r2SCAN with HSE06 band edges run on Ag7TaS6 (Pc), Ag vacancy, site 2a at 0.62 0.21 0.8 finished: (0/-1) thermodynamic transition level above the valence band edge = 0.07 eV, (0/-1) thermodynamic transition level below the conduction band edge = 1.62 eV
HSE06 run on monoclinic SnPt2S6 (C2/m, monoclinic), substitutional Sb impurity at the Sn site finished: (+1/0) thermodynamic transition level above the valence band edge = 1.47 eV, (+1/0) thermodynamic transition level below the conduction band edge = 0.46 eV, (0/-1) thermodynamic transition level above the valence band edge = 1.91 eV, (0/-1) thermodynamic transition level below the conduction band edge = 0.01 eV
HSE06 run on m-HfO2, hafnium–oxygen divacancy (v_Hf–v_O) finished: total magnetization for charge state q = -2 = 0 Bohr magnetons, total magnetization for charge state q = -3 = 1 Bohr magnetons
HSE06 run on orthorhombic CuErSrS3(0 1 1) surface (Cmcm, orthorhombic), top layer Cu, then S, from the bulk band edges (remark: 4f levels left out) finished: VBM depth below vacuum = 6.06 eV
r²SCAN run on Y0.375Bi0.625VO4 (I41/amd, tetragonal), random solid solution finished: alloy formation energy relative to the end members = 2.9 meV/atom, symmetric Margules parameter W = 0.074 eV per shared site, calculated density = 5.54 g/cc, volume in excess of the Vegard's law prediction = 0.0 %
r2SCAN with HSE06 band edges run on tetragonal Ti3ZrPb4O12 (I4mm, tetragonal), missing Ti atom, 2a site, fractional coordinates 0, 0, 0.77, growth limit where the defect forms most readily (remark: further charges may be stable) finished: energy of formation for net charge +1 with the electron chemical potential at the VBM = 4.51 eV, energy of formation for net charge 0 with the electron chemical potential at the VBM = 4.65 eV, energy of formation for net charge -1 with the electron chemical potential at the VBM = 5.58 eV, energy of formation for net charge -2 with the electron chemical potential at the VBM = 6.62 eV, energy of formation for net charge -4 with the electron chemical potential at the VBM = 7.09 eV
PBE0 run on sinoite (Si2N2O), Al–vacancy complex (Al_Si–v_O) finished: (+1/-1) thermodynamic transition level above the valence band edge = 2.51 eV
r²SCAN run on monoclinic Zr(C2O4)(OH)2(1 1 0) surface (C2/c, monoclinic), top layer O, then CH, from the bulk band edges finished: VBM depth below vacuum = 6.25 eV
r2SCAN with HSE06 band edges run on trigonal SnBiSbO6 (P-31c, trigonal), missing Sb atom, under the most favorable growth conditions for the defect finished: energy of formation for net charge +3 with the electron chemical potential at the VBM = 7.75 eV, energy of formation for net charge +2 with the electron chemical potential at the VBM = 7.10 eV, energy of formation for net charge 0 with the electron chemical potential at the VBM = 7.86 eV, energy of formation for net charge -1 with the electron chemical potential at the VBM = 8.81 eV, energy of formation for net charge -2 with the electron chemical potential at the VBM = 9.76 eV, energy of formation for net charge -3 with the electron chemical potential at the VBM = 10.92 eV
r2SCAN+rVV10 run on tetragonal Sn2TlBr5(1 0 2) surface (I4/mcm, tetragonal), top layer Sn, then Br finished: isotropic part of the surface stress tensor (positive for tension) = 0.0 N/m
r2SCAN+rVV10 run on Ti2PS10 (P21212) finished: exfoliation energy = 14.7 meV/Å^2, exfoliation energy E_exf = 49 meV/atom, monolayer E_vac − E_VBM = 6.09 eV, electron affinity of an isolated layer = 5.13 eV, monolayer thickness excluding van der Waals radii = 8.24 Å
r²SCAN run on orthorhombic Sc5Ge2Te2(1 1 0) surface (Cmce, orthorhombic), top layer Sc, then Sc and Ge and, on the other side, top layer Sc, then Ge finished: mean surface excess energy per unit area = 1.05 J m-2, azimuthally averaged mean surface stress (tensile > 0) = 0.7 N/m
r²SCAN run on monoclinic AgPdS2O8(1 1 2) surface (C2/m, monoclinic), top layer O, then O, from the bulk band edges finished: VBM depth below vacuum = 7.58 eV
r2SCAN+U run on hexagonal perovskite NiRbCl3(10-10) surface, top layer Rb, then Cl finished: outward displacement of the outermost Rb atoms relative to the slab centre = -0.29 Å
HSE06 run on zinc-blende CdTe (F-43m), As on Te's site next to P on Te's site (remark: a lower state of As_Te–P_Te(+1) may be missing; the host may rearrange around P_Te(+1)) finished: binding energy Eb (As_Te× + P_Te• -> (As_Te–P_Te)•, isolated defects minus complex) = 0.90 eV
CCSD(T) embedded in RPA+ run on SnO2, F migration by the interstitial mechanism, rutile, charge +1 (remark: this method missed its lab check) finished: diffusion barrier along [1 1 0] = 1.84 eV